Computed values

r2SCAN predicts that Pd substituting for V in B2 VRu [Pm-3m] (6.25% Pd) has a density of electronic states g(E) within roughly 0.4 eV on either side of the Fermi level of 1.167 states/eV per atom.
PBEsol predicts that In replacing Sn (InSn) (site 2 of 4) in Au5GaSn4 [P1] (1 in 12) has a density of electronic states g(E) within roughly 0.4 eV on either side of the Fermi level of 0.376 states/eV per atom.